Calculated properties

We ran r2SCAN+rVV10 on the band of the antisymmetric C-H stretch of CH3 bonded to N (the higher in wavenumber of 2 such; 5 modes per cell) at the reacting site after the step Hf-O-H* + Hf(NMe2)4 → Hf-O-Hf(NMe2)3* + HNMe2 (earlier: HfCl4 binds at O-H and loses Cl as HCl, then H2O replaces the grafted group's Cl with OH, releasing HCl (three times)) on α-cristobalite SiO2(101) with 4.9 single silanols per nm² (1.6 nm² cell) (remark: such values missed their lab check in r2SCAN+rVV10; the product may have lower forms) and found that its intensity-weighted average harmonic wavenumber is 3067 cm⁻¹, its Morse estimate of the anharmonic vibrational wave number is 2937 cm⁻¹ and its harmonic wavenumber after deuteration (H → D) is 2269 cm⁻¹.